Q: What does MACE-MPA-0 (machine-learned potential) give for a Ti atom occupying a Nb lattice site in HfTaNbC$_3$ in I4mm (1/5 substitution)?
A: The ΔE$_{sub}$ is -0.67 eV.

Task: estimate the PBEsol result for a Ga atom occupying a Si lattice site in barium silicide (BaSi$_2$) in P6/mmm (1/24 substitution).
Answer: average of the 3 shortest interatomic distances from the doping site 2.425 Å

Q: What does PBE give for a N atom occupying a C lattice site (site 3 of 5) in PbSi$_4$C$_5$ in R3m (1/15 substitution)?
A: The lattice parameter a is 3.195 Å, the cell length c is 40.47 Å, the average distance from the dopant site to its nearest neighbor is 1.717 Å and the volumetric strain based on volume per atom is -0.306 %.

Q: What does PBE0@PBE give for wurtzite magnesium telluride (11$\bar{2}$0) (13.7-Å-thick slab)?
A: The ionization energy is 6.72 eV.

Q: What does MACE-MPA-0 (machine-learned potential) give for PdPtGeSi in Cm?
A: The Voigt–Reuss–Hill shear modulus is 51.95 GPa, the VRH Young's modulus is 139.3 GPa, the ω$_{max}$(Γ) of the simulation cell is 337.8 cm^-1 and the mixing energy relative to Pd$_2$GeSi and Pt$_2$GeSi in the Cm structure is -11.89 meV per atom.

Q: What does LDA give for Al$_4$B$_4$N$_4$As$_3$P in P$\bar{6}$m2?
A: The formation energy from the elements is -0.36 eV/atom.

Task: estimate the PET-OMat-S (machine-learned potential) result for CoNiCu$_2$Al$_6$ in P3m1 (remark: without LO-TO splitting).
Answer: ω$_{max}$(Γ) 364 cm^-1

Q: What does BLYP give for MgAg (11$\bar{2}$0) in R$\bar{3}$m (6.0-Å-thick slab)?
A: The N(E) within ~0.2 eV of E$_F$ is 0.387 states/eV per atom.

Task: estimate the optB88-vdW result for a Ru substitutional in face-centered cubic palladium (1/27 substitution) (remark: doubtful: it includes the strain energy of another functional's geometry).
Answer: ΔE$_{sub}$ 0.66 eV

Q: What does GFN1-xTB (tight binding) give for SnSi$_5$C$_6$ in P3m1?
A: The Voigt–Reuss–Hill shear modulus is 123.8 GPa, the VRH Young's modulus is 308.1 GPa, the C$_{11}$ is 396.1 GPa and the C$_{12}$ is 127.3 GPa.

Q: What does r2SCAN give for Al2InGaTe3Se in Immm?
A: The N(E) within ~0.2 eV of E$_F$ is 0.379 states/eV per atom.

Q: What does MEAM (force field) give for the (001) surface of Li3Mg2 in C2/m (8.9 Å film)?
A: The E$_{surf}$ is 0.63 J/m².

Q: What does r2SCAN give for neutral Cr on the Mg site in magnesium chromite (MgCr$_2$O$_4$) in Fd$\bar{3}$m (28 atoms per supercell) (remark: not the ground state)?
A: The total spin magnetic moment of the cell is 28 μ_B and the largest local magnetic moment (spin contribution) is 3.602 μ_B.

Q: What does PET-OMat-S (machine-learned potential) give for ordered Sc$_{0.5}$Al$_{0.5}$N (11$\bar{2}$0) in P3m1 (6.7-Å-thick slab)?
A: The E$_{surf}$ is 1.40 J/m².

Q: What does rev-vdW-DF2 give for a slab model of the (11$\bar{2}$0) surface of AlBN$_2$ (~7 Å thick, outermost N replaced by As)?
A: The ionization energy is 5.34 eV.

Task: estimate the r2SCAN result for a neutral C vacancy defect (next to 1 Mo, 3 Ta and 2 W) in ordered TaW$_{0.5}$Mo$_{0.5}$C$_2$ in Amm2 (24 atoms per supercell).
Answer: average displacement of first-nearest-neighbor atoms away from the defect site 0.037 Å and maximum host-atom displacement Δr$_{max}$ 0.045 Å

Q: What does rev-vdW-DF2 give for a two-dimensional (2D) nanosheet of CdTeMoO$_6$ in P$\bar{4}$2$_1$m (2 monolayers)?
A: The CBM depth below vacuum is 5.16 eV.

Task: estimate the r2SCAN result for Hf2Zr3TaN6 in P3m1.
Answer: lattice parameter a 3.126 Å and cell length c 16.45 Å

Q: What does PBEsol give for zinc-blende SiGe in F-43m?
A: The volume per atom is 21.5 Å³ per atom.

Task: estimate the PBEsol result for the (110) surface of CrFe2Al in Fm-3m (5.9 Å film) (remark: doubtful).
Answer: net spin moment 0.36 μB/atom

Q: What does r2SCAN give for Ir$_4$Cd (10$\bar{1}$1) in R$\bar{3}$m (4.7-Å-thick slab)?
A: The N(E) within ~0.2 eV of E$_F$ is 1.182 states/eV per atom.

Task: estimate the PBEsol result for Ga substituting for Si in C54 TiSi2 in Fddd (25% Ga).
Answer: N(E) within ~0.4 eV of E$_F$ 0.518 states/eV per atom

Task: estimate the HSE06@PBE result for AlB$_2$N$_3$ (100) in I$\bar{4}$m2 (8.1-Å-thick slab).
Answer: calculated direct gap E$_g$,dir 2.812 eV

Task: estimate the PBE result for the (010) face of digold trisulfide (Au$_2$S$_3$) in Fdd2 (10.8-Å-thick slab).
Answer: nearest-neighbor distance averaged over all atoms 2.351 Å, distance between the top and bottom atomic planes of the slab 10.36 Å and shortest interatomic distance d$_{min}$ 2.224 Å

Task: estimate the PBEsol result for L11 NiCu.
Answer: lattice parameter a 2.470 Å and cell length c 12.21 Å

Q: What does PBEsol give for Li$_2$AuSn (110) in F$\bar{4}$3m (6.8-Å-thick slab)?
A: The E$_{surf}$ is 0.84 J/m².

Task: estimate the PBE+D3(BJ) result for ordered Ta$_{0.25}$Nb$_{0.75}$Se$_2$ in P3m1 (remark: doubtful).
Answer: N(E) within ~0.4 eV of E$_F$ 0.695 states/eV per atom

Task: estimate the PBE+SOC result for the (100) surface of MoPt in Pmma (11.2 Å film).
Answer: calculated VBM–CBM gap 0.00 eV

Task: estimate the rSCAN result for a neutral Si vacancy defect in LaRu$_2$Si$_2$ in I4/mmm (25 atoms per supercell).
Answer: N(E) within ~0.4 eV of E$_F$ 0.582 states/eV per atom

Task: estimate the RPBE result for a N atom occupying an O lattice site (next to 1 Cd and 3 Zn) in ordered Cd$_{0.5}$Zn$_{0.5}$O in P3m1 (x_N = 12.5%) (remark: doubtful).
Answer: total spin magnetic moment of the cell 0.987 μ_B and largest local magnetic moment (spin contribution) 0.477 μ_B

Q: What does PBEsol give for Cu$_3$Al (001) in Pmmn (13.7-Å-thick slab) (remark: doubtful: it includes the strain energy of another functional's geometry)?
A: The E$_{surf}$ is 1.49 J/m².

Q: What does LDA give for Pb$_3$Si$_2$C in I$\bar{4}$m2?
A: The N(E) within ~0.4 eV of E$_F$ is 0.220 states/eV per atom.